AlB4N5 in Imm2 (+1% biaxial strain in the (001) plane) was studied in DFT (r2SCAN), where its longest B–X distance (X = first-shell neighbor) equals 1.634 Å and its out-of-plane strain ε_⊥ for the (001) orientation equals -0.631 %.

Within DFT (PBEsol), orthorhombic B3P2Sb in Imm2 is found to have a longest B–X distance (X = first-shell neighbor) of 2.196 Å.

Within DFT (r2SCAN), orthorhombic VCr3B2 in Fmm2 (+1.6% uniaxial strain along [001]) is found to have a longest B–X distance (X = first-shell neighbor) of 2.216 Å and an average lateral strain of -0.381 %.

orthorhombic TaRh2B4 in Immm was studied in DFT (r2SCAN), where its longest B–X distance (X = first-shell neighbor) equals 1.844 Å.

Within DFT (PBEsol), B3As2Sb in Imm2 (+3% uniaxial strain along [010]) is found to have a longest B–X distance (X = first-shell neighbor) of 2.290 Å and an average lateral strain of -0.454 %.

B5N3PAs in Imm2 (at 8 GPa) was studied in DFT (r2SCAN), where its longest B–X distance (X = first-shell neighbor) equals 1.919 Å and its volume strain ε_V equals -2.972 %.

AlBN2 in Pmc21 (-3.6% biaxial strain in the (100) plane) was studied in DFT (r2SCAN), where its longest B–X distance (X = first-shell neighbor) equals 1.685 Å and its out-of-plane strain ε_⊥ for the (100) orientation equals 2.182 %.

Within DFT (r2SCAN), β-WB (-1.2% uniaxial strain along [010]) is found to have a longest B–X distance (X = first-shell neighbor) of 1.866 Å and an average lateral strain of 0.389 %.

AlB2N3 in Cm (-1% biaxial strain in the (001) plane) was studied in r²SCAN+rVV10, where its longest B–X distance (X = first-shell neighbor) equals 1.481 Å and its out-of-plane strain ε_⊥ for the (001) orientation equals 0.238 %.

Within DFT (r2SCAN), CoB in Cmcm is found to have a longest B–X distance (X = first-shell neighbor) of 2.123 Å.

Within DFT (r2SCAN), Mg2BN2Br in C2/c (at 8 GPa) is found to have a longest B–X distance (X = first-shell neighbor) of 1.322 Å and a volume strain ε_V of -10.80 %.

monoclinic CuBOSe in Cc (at 6 GPa) was studied in DFT (PBEsol), where its longest B–X distance (X = first-shell neighbor) equals 1.408 Å and its volume strain ε_V equals -6.987 %.